Q: What does DFT-LDA give for Nb3Ir (Pm-3n)?
A: The heat of formation is -0.4 eV atom⁻¹.

Q: What does r2SCAN+D4 give for IrTe₆Cl₃ (R3̄c, #167)?
A: The net magnetization is 0.0 μB/atom.

Task: estimate the GGA-PBEsol result for YAl₃B₂ (P6/mmm, #191).
Answer: net magnetization 0.0 μB/atom

Task: estimate the r²SCAN result for Tm4Pt17Al3 (Cm) (remark: 4f moments left out).
Answer: net magnetization 0.0 μB/atom

Q: What does r²SCAN give for TlAsTe₂ (R3̄m, #166)?
A: The heat of formation is -0.1 eV atom⁻¹.

Q: What does r2SCAN+rVV10 give for La₅As₂O₁₀(N₃) (C2/m, #12)?
A: The static εr is 14.

Q: What does r2SCAN+rVV10 give for Ba₄N₂Te (P2/m, #10)?
A: The density is 5.04 g/cm^3 and the E_coh per atom is 4.02 eV atom⁻¹.

Q: What does phonons alone in r2SCAN, at 300 K give for titanium tin carbide MAX phase?
A: The electron λ_mfp (300 K, r2SCAN) is 10.0 nm.